DFT results

| Formula | Space group | System | Functional | Result |
|---|---|---|---|---|
| PdSbAs | P213 | (100) surface, slab: large | r²SCAN | energy of hydrogen adsorption with the regularized-restored SCAN (r²SCAN) functional 0.06 eV; r2SCAN-calculated adsorption energy E_ads for CO -0.44 eV; E_ads(H) − E_ads(CO) (r²SCAN) 0.50 eV |
| nickel antimonide (Ni3Sb) | Cmcm, orthorhombic | - | r²SCAN | theoretical energy band gap 0.0 eV |